First-principles data

compound & symmetry & case & method & remark & result \\
\hline
ScGa$_2$AlO$_6$ & R3 & - & DFT-r2SCAN & - & E$_f$ -2.79 eV atom⁻¹ \\
SnGeSeTe & Pmc2$_1$ & - & GLLB-SC & doubtful & CBM effective mass 0.20 m_0 \\
TaNbW$_2$S$_8$ & Pmm2 & substitutional bismuth on the tungsten site (site 2 of 2), 1 of 4 replaced & PBE+D3(BJ) & - & substitution energy 4.55 eV \\
NbTa$_2$O$_6$ & P-3m1 & (10-10) facet, d$_{slab}$ = 6.3 Å & DFT-PBE & - & work function φ 4.14 eV \\
Hf$_3$GeSe$_6$S$_2$ & - & two-dimensional (2D) nanosheet & DFT-PBE & doubtful: the cell and its end members may not have kept one structure & mixing enthalpy ΔH$_{mix}$ with respect to Ge$_2$Se$_3$S and Hf$_2$Se$_3$S in the same 2D structure 32.87 meV/atom \\
Al$_2$InN$_3$ & P-3m1 & (10-10) facet, d$_{slab}$ = 7.9 Å & DFT-PBE & - & surface energy per unit area 2.68 J/m² \\
half-Heusler TiPtGe & F-43m & (110) surface, 4.2 Å film & DFT (LDA) & - & IP 4.51 eV \\
Sc$_2$YInAl$_2$N$_6$ & P1 & - & r2SCAN+D3(BJ) & - & computed largest E$_g$ near the Fermi energy 2.833 eV; computed energy gap between occupied and unoccupied states 2.833 eV \\
Pd$_4$Sb$_4$TeSe$_3$ & R3 & - & DFT-PBE & - & DOS near E$_F$ (about ±0.4 eV) 0.423 states/eV per atom \\
In$_4$GaP$_3$Sb$_2$ & R3m & (11-20) facet, d$_{slab}$ = 4.3 Å & PET-MAD-S 1.6 (machine-learned potential) & - & surface energy per unit area 0.42 J/m² \\
SiGeCOS & Cc & - & DFT (LDA) & doubtful: it includes the strain energy of another functional's geometry & E$_f$ -0.59 eV atom⁻¹ \\
VCoCu & Imm2 & - & DFT-PBEsol & - & computed E$_{gap}$ 0.00 eV \\
Y$_2$Si$_3$N$_4$O$_3$ melilite & - & (100) facet, d$_{slab}$ = 11.4 Å & DFT-PBEsol & - & IP 4.63 eV \\
SiGe & Imm2 & (100) surface, 3.9 Å film, hydrogen-capped & DFT-PBEsol & - & electron affinity (EA) 2.95 eV \\
AuCuIn$_2$ & P-3m1 & (10-10) facet, d$_{slab}$ = 3.6 Å & AM05 & - & work function φ 3.85 eV \\
CdHgZn6S8 & P3m1 & neutral S vacancy (site 4 of 8), 48-atom cell, from the pure elements & DFT-PBEsol & - & formation energy 3.74 eV \\
LiMg$_4$B$_3$N$_6$ & Im-3m & - & DFT-r2SCAN & - & CBM effective mass 0.32 m_0 \\
Sb$_4$S$_3$SeTe$_2$ & - & two-dimensional (2D) nanosheet & HSEsol & doubtful & electron affinity (EA) 4.50 eV \\
GeCSi$_6$ & Cm & - & DFT-PBE & - & crystallographic density D$_x$ 2.895 g/cm³; mean nearest-neighbour (NN) spacing 2.155 angstrom; lattice parameter a 12.29 angstrom; b 3.722 angstrom; unit-cell parameter c 6.449 angstrom; interaxial angle β in the conventional cell 100.0 ° \\
Ni$_3$S$_2$ & R32 & (0001) facet, d$_{slab}$ = 14.0 Å & DFT-PBE & - & work function φ 5.25 eV \\
Cd3ZnSe4 & P3m1 & Ga substituting for Cd (site 1 of 3), 1 in 12 & PET-OMat-S (machine-learned potential) & - & substitution energy 0.50 eV \\
GeSi$_5$ & C2/m & - & PET-OMAD-S (machine-learned potential) & - & average volume per atom 20.4 Å3/atom \\
HfZrGe$_2$O$_8$ & P422 & - & r2SCAN+rVV10 & - & average volume per atom 10.2 Å3/atom \\
α-quartz SiO2 & P3121 & neutral Li interstitial, 27-atom cell, Si-rich & DFT-PBE & - & formation energy 1.35 eV \\
rhombohedral perovskite LaAlO$_3$ & - & (11-20) facet, d$_{slab}$ = 8.0 Å & DFT-PBEsol & - & electron affinity (EA) 2.45 eV \\
FeGaCl6 & R3 & sheet, 1 layer & rev-vdW-DF2 & doubtful: the cells may be in different spin or electronic states, so their differences needn't come from the stated change & cleavage energy 0.17 J/m² \\
In$_2$Al$_2$PAs$_3$ & Cm & - & DFT (LDA) & - & computed lowest direct band-gap energy E$_{dir}$ 0.703 eV \\
Hf$_2$ZrTiN$_4$Br$_4$ & Fmm2 & two-dimensional (2D) nanosheet, 1L & PBE+D3(BJ) & - & E$_f$ -1.70 eV atom⁻¹ \\
ordered Ge$_{0.3}$Si$_{0.7}$ & Cm & substitutional gallium on the silicon site (site 2 of 7), 1 of 21 replaced & MS2 & doubtful: it includes the strain energy of another functional's geometry & substitution energy 0.63 eV \\
GeSb$_2$Se$_2$Te$_2$ & R3m & two-dimensional (2D) nanosheet, 1L & rev-vdW-DF2 & doubtful & IP 5.35 eV \\
ScAlIn$_2$O$_6$ & R3 & substitutional yttrium on the aluminum site, 1 of 4 replaced & DFT-PBEsol & - & substitution energy -0.94 eV \\
1T-PtSe2 & P-3m1 & sheet, 2 layers & DFT (LDA) & - & IP 5.04 eV \\